{"formula": "gas-phase reaction AlMeCl2(SMe2) → AlMeCl2 + Me2S", "xc": "a collision-limit estimate on CCSD(T)//PBE0-D3(BJ)", "remark": "not checked against measurements", "maximum possible log10 k∞ at 200 °C, k∞ in s⁻¹": 7.0, "maximum possible log10 k∞ at 300 °C, k∞ in s⁻¹": 8.9, "maximum possible log10 k∞ at 400 °C, k∞ in s⁻¹": 10.2}